First-principles data

Compound & Space group & Case & Theory & Result \\
\hline
tetragonal AlPd4Ca2Ge3 & P-4m2, #115 & indium substituting for aluminum, substitution level 1/4 & r²SCAN & lattice parameter along the a axis 4.226 angstrom; cell parameter along the c axis 10.54 angstrom; mean dopant-site bond length (CN = 4) 2.668 angstrom; per-atom volume change ΔV/V0 1.128 % \\
monoclinic CdCu2SiS3Te & Cm, #8 & arsenic substituting for sulfur (site 1 of 2), substitution level 1/12 & r²SCAN & lattice parameter along the a axis 8.049 angstrom; cell length b 7.888 angstrom; cell parameter along the c axis 6.622 angstrom; mean dopant-site bond length (CN = 4) 2.387 angstrom; per-atom volume change ΔV/V0 0.978 % \\
trigonal AlGaIn4N6 & P3, #143 & - & r²SCAN & lattice parameter along the a axis 5.896 angstrom; cell parameter along the c axis 5.533 angstrom \\
rhombohedral Ni2Pt3Co2 & R3m, #160 & gold substituting for platinum (next to 3 Ni and 9 Pt), doped with 16.7% gold & GGA-PBEsol & lattice parameter along the a axis 2.657 angstrom; cell parameter along the c axis 44.31 angstrom; mean dopant-site bond length (CN = 12) 2.736 angstrom; per-atom volume change ΔV/V0 1.092 % \\
rhombohedral CuAgF6 & R-3, #148 & zinc substituting for copper, substitution level 1/4 & r²SCAN & lattice parameter along the a axis 5.041 angstrom; cell parameter along the c axis 13.71 angstrom; mean dopant-site bond length (CN = 6) 1.960 angstrom; per-atom volume change ΔV/V0 0.734 % \\
cubic CuV3 & Pm-3n, #223 & - & GGA-PBEsol & lattice parameter along the a axis 4.649 angstrom \\
rhombohedral NbTiHf2N4 & R3m, #160 & - & r²SCAN & lattice parameter along the a axis 3.135 angstrom; cell parameter along the c axis 30.66 angstrom; density ρ 10.57 g/cm3; average nearest-neighbor distance 2.197 angstrom; min. internuclear distance 2.126 angstrom \\
CdI3 & C2 & Br substituting for I (site 2 of 4), 1 in 36 & r²SCAN & lattice parameter along the a axis 13.14 angstrom; cell length b 6.921 angstrom; cell parameter along the c axis 9.369 angstrom; mean dopant-site bond length (CN = 2) 2.767 angstrom; per-atom volume change ΔV/V0 -0.885 % \\